DFT results

r2SCAN+D3(BJ) run on CuClI (space group C2/m, No. 12), two-dimensional crystal, 1-layer-thick film finished: average nearest-neighbour interatomic distance = 2.402 Å, height difference Δz between the highest and lowest atoms = 3.580 Å, unit-cell parameter a = 3.430 Å, lattice constant b = 7.192 Å
DFT (r2SCAN) run on (100)-oriented KNOF2 surface (space group Pnma, No. 62), slab thickness = 13.8 Å finished: surface energy γ = 0.25 J m-2